{"compound": "Si₂Cl₆ on the Si-terminated (101̄2) surface of NbSi₂ precovered with 7.8 Cl/nm²", "system": "cell cross-section 1.53 nm^2", "method": "RPBE//rev-vdW-DF2", "remark": "the same calculation in rev-vdW-DF2 missed its lab check on clean surfaces; the surface itself rearranges; the layer rearranges into a lower form than its reference", "surface binding energy of the adsorbate, E_b (negative if bound) [eV]": 0.28, "coverage-induced change in adsorption energy from the clean surface (positive if weaker) [eV]": -0.15}
{"compound": "Al(C2H5)2(hfac) adsorbed on Al/Cu-terminated θ-CuAl2(101)", "system": "hfac: hexafluoroacetylacetonate", "method": "optB88-vdW//rev-vdW-DF2", "remark": "the same calculation in rev-vdW-DF2 missed its lab check", "surface binding energy of the adsorbate, E_b (negative if bound) [eV]": -2.06, "formation energy referenced to solid Al and gas-phase CH₄, H₂O, HF and H₂ [eV]": 8.13}
{"compound": "Al(CH3)2Cl adsorbed on Al-terminated RuAl(100) precovered with 2.5 (EtCp) per nm²", "system": "1.61 nm² cell", "method": "optB88-vdW//rev-vdW-DF2", "remark": "the same calculation in rev-vdW-DF2 missed its lab check on clean surfaces; the search may have missed a lower arrangement of the layer", "surface binding energy of the adsorbate, E_b (negative if bound) [eV]": -0.90}
{"compound": "SiH₄ on Si-terminated TaSi₂(101̄2) with a preadsorbed N(CH₃)₂ density of 3.9 × 10¹⁴ cm⁻²", "system": "cell cross-section 1.53 nm^2", "method": "r2SCAN+rVV10//rev-vdW-DF2", "remark": "the same calculation in rev-vdW-DF2 missed its lab check on clean surfaces; the layer rearranges into a higher form than its reference, and a lower one may exist", "surface binding energy of the adsorbate, E_b (negative if bound) [eV]": -0.36}
{"compound": "Hf(N(CH3)2)4 on the bare (100) surface of TiC", "system": "associative (non-dissociative) adsorption at 0.82 nm⁻²", "method": "vdW-DF2", "remark": "the same calculation in r2SCAN+rVV10 missed its lab check", "adsorption energy, negative when adsorption is favourable [eV]": -1.53}
{"compound": "SiH₃N(CH₃)₂/iPr-amd-covered CoSi₂(111) (Si-terminated, 1.3 iPr-amd/nm²)", "system": "1.49 nm² cell, iPr-amd: N,N'-diisopropylacetamidinate", "method": "RPBE//rev-vdW-DF2", "remark": "the same calculation in rev-vdW-DF2 missed its lab check on clean surfaces; it may split as it lands", "surface binding energy of the adsorbate, E_b (negative if bound) [eV]": 1.79}
{"compound": "SiF₂I₂ adsorbate on the Si termination of HfSi(210) (axis convention b < c < a)", "method": "optB88-vdW//rev-vdW-DF2", "remark": "the same calculation in rev-vdW-DF2 missed its lab check; an adsorbate has partly split", "surface binding energy of the adsorbate, E_b (negative if bound) [eV]": -2.09, "reaction energy of formation from gaseous HF, SiH₄, HI and H₂ [eV]": -5.99}
{"compound": "Si2H6 adsorbed on bare monoclinic HfO2(001)", "system": "coverage 0.95 per nm², intact", "method": "HSE06-D3//r2SCAN+rVV10", "remark": "not checked against measurements; the surface is metastable, as it has a lower form; at best metastable, as a reacted form is lower in r2SCAN+rVV10; a bond of the surface opens", "adsorption energy, negative when adsorption is favourable [eV]": -1.91}
{"compound": "WCl₅ adsorbed on the clean GaAs(110) surface", "system": "associative (non-dissociative) adsorption at 0.74 nm⁻²", "method": "rev-vdW-DF2//r2SCAN+rVV10", "remark": "the same calculation in r2SCAN+rVV10 missed its lab check", "adsorption energy, negative when adsorption is favourable [eV]": -1.54}
{"compound": "SiMe2(NMe2)2 adsorbed on hydroxylated bixbyite In2O3(111), with 3.4 bridging OH per nm²", "system": "associative (non-dissociative) adsorption at 0.56 nm⁻²", "method": "HSE06-D3//r2SCAN+rVV10", "remark": "not checked against measurements", "adsorption energy, negative when adsorption is favourable [eV]": -1.19}
{"compound": "N2H4 adsorbed on Ru(10-15) precovered with 1.8 PhEt per nm²", "system": "1.69 nm² cell, PhEt: ethylbenzene", "method": "RPBE//rev-vdW-DF2", "remark": "the same calculation in rev-vdW-DF2 missed its lab check on clean surfaces", "surface binding energy of the adsorbate, E_b (negative if bound) [eV]": -0.70}
{"compound": "Al(CH₃)₃ on the Al-terminated (110) surface of Al₃Ta precovered with 5.7 I/nm²", "system": "cell cross-section 1.4 nm^2", "method": "optB88-vdW//rev-vdW-DF2", "remark": "the same calculation in rev-vdW-DF2 missed its lab check on clean surfaces; the layer rearranges into a higher form than its reference, and a lower one may exist; it may split as it lands", "surface binding energy of the adsorbate, E_b (negative if bound) [eV]": -0.78}
{"compound": "CO adsorbed on Ru/Si-terminated CsCl-type RuSi(110) precovered with 12.3 O per nm²", "system": "0.97 nm² cell", "method": "optB88-vdW//rev-vdW-DF2", "remark": "the same calculation in rev-vdW-DF2 missed its lab check on clean surfaces; the surface itself rearranges; the layer rearranges into a lower form than its reference; the search may have missed a lower arrangement of the layer; may include a further rebuilding of the surface", "surface binding energy of the adsorbate, E_b (negative if bound) [eV]": -0.93, "coverage-induced change in adsorption energy from the clean surface (positive if weaker) [eV]": 0.78}
{"compound": "B2H6 adsorbed on fluorinated rutile TiO2(110), with 5.2 terminal F and 5.2 bridging F per nm²", "system": "coverage 0.87 per nm², intact", "method": "r2SCAN+rVV10", "remark": "not checked against measurements; depends on the slab's thickness; the surface is metastable, as it has a lower form; at best metastable, as a reacted form is lower in r2SCAN+rVV10", "adsorption energy, negative when adsorption is favourable [eV]": -0.21}
{"compound": "SiH2(NEt2)2 adsorbed on bare rutile SnO2(110)", "system": "associative (non-dissociative) adsorption at 0.58 nm⁻²", "method": "RPBE-D3//r2SCAN+rVV10", "remark": "not checked against measurements; depends on the slab's thickness; at best metastable, as a reacted form is lower in r2SCAN+rVV10", "adsorption energy, negative when adsorption is favourable [eV]": -1.49}
{"compound": "SiH3(NMe2) adsorbed on AlN(0001), with OH on three in four of the top Al atoms and H2O on the rest", "system": "coverage 1.00 per nm², intact", "method": "rev-vdW-DF2//r2SCAN+rVV10", "remark": "not checked against measurements; the slab has an unscreened polarization field; the surface is metastable, as it has a lower form; at best metastable, as a reacted form is lower in r2SCAN+rVV10", "adsorption energy, negative when adsorption is favourable [eV]": -0.52}